DFT results

Q: What does LDA give for the (10-10) surface of ScIn2N3 (space group P-3m1) (8.5 Å film)?
A: The work function φ is 5.35 eV.

Q: What does GAM give for orthorhombic Ni4Yb2As3P (space group No. 38)?
A: The E_f is -0.49 eV per atom.